{"formula": "OH⁻ attack on GeH3-H in water leading to Ge–H cleavage", "case": "3 additional explicit H₂O, etchant at 1 mol L⁻¹, alternative pathway (direct, no adduct) rather than the lowest found", "xc": "DLPNO-CCSD(T)/CBS//B3LYP-D4 plus ωB97M-V/SMD solvation", "remark": "this method missed its lab check; ωB97M-V's barriers for Ge and SiGe are far above those from measured etch rates", "Gibbs energy barrier at 25 °C (largest rise from the reactants or any minimum reached first) [kJ/mol]": 147.9}
{"formula": "the aqueous cleavage of the Si-C bond of SiF3-CH3 (a cluster model of a low-k organosilicate) by OH⁻", "case": "1 further explicit water, etchant at 1 mol/L, associative path", "xc": "DLPNO-CCSD(T)/CBS//B3LYP-D4 plus ωB97M-V/SMD solvation", "remark": "this method missed its lab check; with so few waters the separated reactants lie too high, so the etchant seems too reactive", "Gibbs energy barrier at 25 °C (largest rise from the reactants or any minimum reached first) [kJ/mol]": 153.3, "log10 of the Eyring rate per bond in s⁻¹ (25 °C, 1 mol/L of etchant)": -14.1}
{"formula": "aqueous cleavage of the Si-O bond of SiF3-OSi(CH3)3 (a cluster model of a silylated oxide or low-k film) by water", "case": "+3 explicit H2O, pure H2O, associative", "xc": "PBE0-D3(BJ)/SMD//B3LYP-D4", "remark": "this method missed its lab check; a lower path may exist", "Gibbs energy barrier at 25 °C (largest rise from the reactants or any minimum reached first) [kJ/mol]": 76.2, "log10 of the Eyring rate per bond in s⁻¹ (25 °C, in pure water)": -0.6}
{"formula": "wet-etch step in which aqueous F⁻ together with NH4⁺ breaks the Si-O bond of Si(OSiH3)F2-OSiH3 (cluster model for SiO2)", "case": "reactants plus 3 explicit H2O, preformed etchant complex conc. 1 M, associative mechanism, alt. to lowest path found", "xc": "ωB97M-V/SMD//B3LYP-D4", "remark": "this method missed its lab check", "Gibbs energy barrier at 25 °C (largest rise from the reactants or any minimum reached first) [kJ/mol]": 54.2}
{"formula": "Si-N hydrolysis in Si(NH2)3-NH2 (SiN cluster model, aqueous, F⁻-assisted)", "case": "plus 3 explicit H2O, etchant conc. 1 M, proceeding associatively on a path other than the lowest found", "xc": "ωB97M-V/C-PCM//B3LYP-D4", "remark": "this method missed its lab check; ωB97M-V's Si-N barriers are far below those from measured etch rates", "Gibbs energy barrier at 25 °C (largest rise from the reactants or any minimum reached first) [kJ/mol]": 107.4}
{"formula": "breaking of the silicon-silicon bond in Si(SiH3)2(OH)-SiH3 (a molecular model of silicon) by the NH2O⁻ ion in water", "case": "3 additional explicit water molecules, 1 M etchant, associative mechanism", "xc": "ωB97M-V/C-PCM//B3LYP-D4", "remark": "this method missed its lab check", "Gibbs energy barrier at 25 °C (largest rise from the reactants or any minimum reached first) [kJ/mol]": 35.2, "log10 of the Eyring rate per bond in s⁻¹ (25 °C, 1 mol/L of etchant)": 6.6}
{"formula": "aqueous cleavage of the Si-O bond of Si(CH=CH2)(OH)2-OSiH3 (a cluster model of a low-k film or a silane's monolayer) by water (helped by H3PO4)", "case": "3 additional explicit water molecules, 1 M etchant, associative mechanism", "xc": "PBE0-D3(BJ)/SMD//B3LYP-D4", "remark": "this method missed its lab check", "Gibbs energy barrier at 25 °C (largest rise from the reactants or any minimum reached first) [kJ/mol]": 81.3, "log10 of the Eyring rate per bond in s⁻¹ (25 °C, 1 mol/L of etchant)": -1.5}
{"formula": "Si-N bond scission by aqueous HF in Si(NH2)3-NHSi(NH2)3 (a model cluster for Si3N4)", "case": "3 additional explicit water molecules, 1 M etchant, associative mechanism", "xc": "LC-ωPBE-D3(BJ)/SMD//B3LYP-D4", "remark": "this method missed its lab check; probably overstates the barrier, as another protonated group would leave first; ωB97M-V's Si-N barriers are far below those from measured etch rates", "Gibbs energy barrier at 25 °C (largest rise from the reactants or any minimum reached first) [kJ/mol]": 49.5, "log10 of the Eyring rate per bond in s⁻¹ (25 °C, 1 mol/L of etchant)": 4.1}